NiCu₃ [Pm3̄m]
functional: r²SCAN
formation enthalpy: 0.0 eV per atom

EuNi₂As₂ [P4/nmm]
functional: PBE
formation enthalpy: -0.8 eV per atom

CsBa₃Ge₂₄ [Fm3̄m]
functional: r²SCAN
formation enthalpy: -0.1 eV per atom

TiCu₄Be [P6̄m2]
functional: r²SCAN
formation enthalpy: 0.0 eV per atom

ordered AgI₀.₅Br₀.₅ [P4/mmm]
functional: r2SCAN+rVV10
formation enthalpy: -0.3 eV per atom

NaCrGe₂O₆ [C2/c]
functional: PBE
formation enthalpy: -1.8 eV per atom

MgMn₂Ge₂ [I4/mmm]
functional: r²SCAN
formation enthalpy: -0.1 eV per atom

MnTaO₄ [P1̄]
functional: r2SCAN+U+rVV10
formation enthalpy: -2.7 eV per atom

BaPtCl₆ [P1̄], treated as non-magnetic
functional: r2SCAN+rVV10
formation enthalpy: -1.5 eV per atom
expt.: BaPtCl6 (phase not stated): formation enthalpy -286.8 kcal/mol (298 K)

Y₂MgFeO₆ [P2₁/c]
functional: r2SCAN+U
formation enthalpy: -3.0 eV per atom

HgTlSi₅As₃ [P3m1]
functional: r2SCAN+rVV10
formation enthalpy: 0.0 eV per atom

LaTc₂C₂ [I4/mmm], treated as non-magnetic
functional: r²SCAN
formation enthalpy: 0.0 eV per atom

SrZn₂N₂ [P3̄m1]
functional: HSEsol
formation enthalpy: -0.4 eV per atom

VFe₂B₂ [P4̄m2]
functional: r²SCAN
formation enthalpy: -0.5 eV per atom

Cs3YF6 [Pm-3n]
functional: r²SCAN
formation enthalpy: -3.5 eV per atom

CaZrAsN [P4/nmm]
functional: r²SCAN
formation enthalpy: -1.6 eV per atom

NaLuO₂ [C2/c]
functional: r2SCAN+rVV10
formation enthalpy: -3.1 eV per atom

IOF3 [Cm]
functional: r²SCAN
formation enthalpy: -1.3 eV per atom

NaCrSe₂ [R3̄m]
functional: r2SCAN+rVV10
formation enthalpy: -1.1 eV per atom

Ag2BiTeI3 [Cm]
functional: r2SCAN+D4
formation enthalpy: -0.3 eV per atom

CrUO₆ [Ama2]
functional: r2SCAN+U
formation enthalpy: -2.4 eV per atom

MgPtSn [F4̄3m]
functional: r²SCAN
formation enthalpy: -0.7 eV per atom

ScIr₂Sn₂ [P3̄m1]
functional: r²SCAN
formation enthalpy: -0.6 eV per atom

Sr₂NiIrO₆ [I4/m]
functional: r²SCAN
formation enthalpy: -1.9 eV per atom